Simulation summary

[r2SCAN+rVV10] H-Si(111) surface with each top Si atom singly terminated, etch step (*Si)3SiH + Br(g) → (*Si)3Si• + HBr(g) (Br• taking H), 1.15 nm² cell (remark: the saddle may be that of another motion): Br-H distance at the transition state (a bond that the reaction forms) = 1.55 Å, scissile Si–H bond length in the transition structure = 1.89 Å